Crystal, Symmetry, Case, Theory, Remark, Result
Pb2V2O7, "Fd-3m, no. 227", -, DFT (PBE), -, compression modulus 153 GPa
TiTaSi2, "R-3m, no. 166", -, PET-MAD-S 1.6 (machine-learned potential), -, volume per atom 16.5 Å³ per atom
MoCl3, -, nanosheet, rSCAN, not the ground state, net magnetization 0.25 Bohr magnetons per atom
ordered Mg0.5Zn0.5O, "P3m1, no. 156", -, rigid-ion Morse (force field), -, volume per atom 9.3 Å³ per atom